Computed values

According to HSE, In<sub>2</sub>SnTe<sub>5</sub> [P1, no. 1] has a theoretical bandgap of 1.1 eV. At the LDA+SOC level, Zr<sub>3</sub>C<sub>2</sub>Si [P6<sub>3</sub>/mmc, no. 194] shows a theoretical bandgap of 0.0 eV.